Calculated properties

Crystal  Case  Functional  Remark  Smallest of the three pseudocubic lattice parameters [angstrom]  Second-longest pseudocubic lattice parameter [angstrom]  Longest pseudocubic lattice constant [angstrom]
Hf₀.₅Zr₀.₅O₂:Mg (3.12 cat%) in the monoclinic P21/c phase with compensating V_O on 1.56% of sites  clamped to the polar phase's (001) plane at 0% biaxial strain, in its own lowest orientation, one quasi-random Zr16Hf15MgO63 cell  LDA  not checked against measurements  4.996  5.188  5.225